DFT results

Within vdW-DF2, Mg$_5$VO$_6$ [#12] is found to have a V/N of 10.0 Å³/atom.

ordered Ta$_{1.5}$Nb$_{2.5}$Au [#38] (pressure: 8 GPa) was studied in r2SCAN meta-GGA, where its a-axis length equals 3.415 Å, its lattice constant b equals 4.370 Å, its length of lattice vector c equals 22.93 Å, its crystal density equals 13.60 g/cc, its mean NN distance equals 2.773 Å and its minimum first-shell coordination distance d$_{min}$ of Nb equals 2.773 Å.